First-principles data

| Compound | Case | Method | Remark | Ground-state IAO charge of Si [e] |
|---|---|---|---|---|
| (001) silicon with HfO<sub>2</sub> over an interlayer of SiO<sub>2</sub> | Si atom (bonded to 3 O at 1.62 to 1.67 Å and 1 Si at 2.51 Å; 1.4 Å from the defect's centre; 2.4 Å into the amorphous SiO2 from the Si/SiO2 interface at the channel's upper face) at an O vacancy (charge 0; 2.2 Å into the amorphous SiO2 from the Si/SiO2 interface at the channel's upper face) in a stack | hybrid DFT (HSE06) | one small model of the interface | 1.38 |
| monoclinic HfO<sub>2</sub>(001) slab supported on non-crystalline SiO<sub>2</sub> | Si atom (bonded to 2 O at 1.63 to 1.77 Å with an angle of 102°; 3.3 Å from the defect's centre; 2.5 Å into the amorphous SiO2 from the interface) at interstitial Hf (charge +2; 1.0 Å into the amorphous SiO2 from the interface) in a stack | hybrid DFT (HSE06) | one small model of the interface; includes a wider rearrangement of the stack; atoms move off their sites | 0.95 |
| nitrided SiO<sub>2</sub> on (001) silicon | Si atom (bonded to 3 Si at 2.31 to 2.35 Å; 0.0 Å from the defect's centre; 0.6 Å into the Si from the interface) at a Si dangling bond (backed by three Si, a model of the Pb1 centre) (charge 0; spin moment 1 μB; 0.6 Å into the Si from the interface) in a stack | hybrid DFT (HSE06) | one small model of the interface | -0.10 |
| SiO2 on 4H-SiC(1-100) | Si atom (bonded to 1 F at 1.59 Å and 3 C at 1.84 to 1.89 Å; bonded to the added F; 0.4 Å into the 4H-SiC from the interface) at a Si dangling bond (backed by three C) with added F (charge 0; 0.3 Å into the amorphous SiO2 from the interface) in a stack | hybrid DFT (HSE06) | one small model of the interface | 1.35 |